Q: What does DFT-r2SCAN give for AgNb2O6 (P21/c)?
A: The zz component of the Ag electric-field-gradient tensor in its principal axis system is -11.2 ×10²¹ V/m², the EFG asymmetry (Ag) is 0.31, the zz component of the Nb electric-field-gradient tensor in its principal axis system is 4.63 ×10²¹ V/m², the EFG asymmetry (Nb) is 0.68, the magnitude of e²qQ/h at the Nb site is 35.8 MHz and the highest Nb NQR frequency is 5.74 MHz.

Task: estimate the DFT-r2SCAN result for V6NiPd (Pm-3).
Answer: E_f -0.15 eV per atom

Task: estimate the r²SCAN+rVV10 result for orthorhombic BiCa4S2 (No. 63).
Answer: electron effective mass along a 0.23 mₑ, me*[010] 0.75 mₑ and electron effective mass along c 1.3 mₑ

Q: What does r²SCAN+rVV10 give for triclinic C11H11ClN2Sn (No. 2)?
A: The pressure derivative of the band gap is -50.1 meV/GPa, the calculated volumetric deformation potential of the energy gap is 0.54 eV, the calculated volume deformation potential of the minimum direct band gap is 0.46 eV and the B is 10.8 GPa.